the gas-phase dissociative electron attachment e⁻ + CuCl(PH3) → Cu(PH3) + Cl⁻ by ωB97M-V//ωB97X-D3(BJ) (remark: not checked against measurements) -> Eth (thermochemical, 0 K) 1.43 eV
reaction Ru(NH3)(g) + e⁻ → Ru(g) + NH3⁺(g) + 2e⁻ by ωB97M-V//ωB97X-D3(BJ) (remark: not checked against measurements; a ground state's spin is unsure; an atom's spin-orbit lowering may be too small) -> Eth (thermochemical, 0 K) 10.53 eV
the gas-phase dissociative electron attachment e⁻ + MnI(CO) → MnI⁻ + CO by CCSD(T)//ωB97X-D3(BJ) (remark: not checked against measurements; spin-contaminated) -> Eth (thermochemical, 0 K) -1.19 eV
gas-phase ion-pair formation e⁻ + Cu(OiPr) → Cu⁻ + OiPr⁺ (rearranged) + e⁻ by B2GP-PLYP-D3(BJ)//ωB97X-D3(BJ) (remark: not checked against measurements) -> Eth (thermochemical, 0 K) 7.22 eV
the gas-phase dissociative electron attachment e⁻ + GaMe3(AsH3) → GaMe2(AsH3)⁻ + CH3 by r2SCAN-D4//ωB97X-D3(BJ) (remark: not checked against measurements) -> Eth (thermochemical, 0 K) 2.05 eV
dissociative electron attachment to gas-phase CrO2(NH2)2 yielding CrO(NH2)2⁻ + O by PBE0-D3(BJ)//ωB97X-D3(BJ) (remark: not checked against measurements; the double hybrid and the other functionals disagree; a structure keeps a stray imaginary mode) -> Eth (thermochemical, 0 K) 3.12 eV
gas-phase dissociative electron attachment e⁻ + SnH2Me2 → SnHMe2⁻ + H by ωB97M-V//ωB97X-D3(BJ) (remark: not checked against measurements) -> Eth (thermochemical, 0 K) 1.64 eV
gas-phase dissociative ionization e⁻ + Ir(MeCp)(C2H4)2 → Ir(MeCp)(C2H4) + C2H4⁺ + 2 e⁻ by r2SCAN-D4//ωB97X-D3(BJ) (remark: not checked against measurements) -> Eth (thermochemical, 0 K) 12.32 eV